According to DFT-LDA, the (11-20) rhombohedral F6PdZn surface (space group R-3) (d_slab = 12.5 Å) (remark: doubtful: it includes the strain energy of another functional's geometry) has a surface energy γ of 0.85 J/m².
According to rev-vdW-DF2, CGaNb2 MAX phase (space group P63/mmc) has a density of states within about 0.2 eV of the Fermi energy of 0.440 states/eV per atom.
At the GGA-PBEsol level, cubic GaNiPtRh (space group F-43m) shows a magnetization M of 0.23 μB per atom.
At the EAM (force field) level, Ti10PdPt (space group C2/m) shows a Hill shear modulus of 30.80 GPa, a polycrystalline Young's modulus (Hill) of 85.61 GPa, an ω_max(Γ) of the simulation cell of 296.5 cm⁻¹, a VRH Poisson's ratio of 0.390, a vL (polycrystal) of 5.244 km s⁻¹ and a polycrystalline transverse sound velocity of 2.230 km s⁻¹.
According to HSE, a neutral aluminum-on-cadmium antisite (Al_Cd) in sodalite-type Al6Cd4O12Te (supercell of 46 atoms) has a calculated max. energy gap near EF of 3.358 eV and a calculated energy of the lowest unoccupied state relative to the highest occupied state of 0.000 eV.
According to DD-r2SCANH, the neutral chromium vacancy (V_Cr) in orthorhombic AsCrSe (space group Pca21) (supercell of 24 atoms) has a calculated max. energy gap near EF of 0.527 eV, a calculated energy of the lowest unoccupied state relative to the highest occupied state of 0.527 eV, a cell spin magnetic moment of 18 μ_B and a largest single-site spin moment (m_max) of 3.126 μ_B.
At the SCAN+rVV10 level, orthorhombic Ag14AuBi (space group Amm2) shows a density of states within about 0.4 eV of the Fermi energy of 0.287 states/eV per atom.
According to HISS+SOC, the (001) orthorhombic CuPt2 surface (space group Pnma) (d_slab = 8.1 Å) has a calculated electronic band gap of 0.00 eV.
At the r²SCAN level, substitutional strontium on the cadmium site (Sr_Cd) in tetragonal CdIn2O4 (space group I41/amd) (substituted fraction x = 1/4) shows a calculated max. energy gap near EF of 1.715 eV and a calculated energy of the lowest unoccupied state relative to the highest occupied state of 1.715 eV.
At the PET-OMat-S (machine-learned potential) level, a neutral Si-on-Co antisite in YCoSi (space group P4/nmm) (24-atom cell, from the pure elements) shows a defect formation energy of 0.89 eV.
According to HSE, monoclinic Au8Cu2Mn (space group C2/m) (remark: doubtful: it includes the strain energy of another functional's geometry) has an enthalpy of formation of -0.12 eV per atom.
At the rev-vdW-DF2+SOC level, FeCoPt (space group P-6m2) shows a magnetization M of 1.60 μB per atom.
According to GGA-PBEsol, BaAg2BiAs (space group P4/nmm) has a bulk modulus of 61 GPa.
At the HSE level, InGa6AsSb6 (space group P1) shows a calculated energy of the lowest unoccupied state relative to the highest occupied state of 0.019 eV.
According to vdW-DF-cx, substitutional silicon on the germanium site (Si_Ge) (site 1 of 3) in orthorhombic CuGe4Ir3Sr2 (space group C222) (substituted fraction x = 1/12) has a density of states within about 0.4 eV of the Fermi energy of 0.569 states/eV per atom.
At the WC level, the (110) surface of TaSi2C3 (space group Cmc21) (14.7 Å film) shows a density of states within about 0.2 eV of the Fermi energy of 0.332 states/eV per atom.